Calculated properties

| compound | space group | method | average volume per atom [Å³/atom] |
|---|---|---|---|
| hexagonal RuW | No. 187 | vdW-DF-C09 | 15 |
| tetragonal Ni2Pt2Co3 | No. 139 | PBE | 12 |